First-principles data

With HISS, we obtain for MnPd2Al4 (R-3m, rhombohedral) (without spin polarization) a density of states within about 0.4 eV of the Fermi energy of 0.330 states/eV per atom.

With LAK, we obtain for VF3Cl (Pm-3m) a largest on-site spin moment of 1.800 μ_B.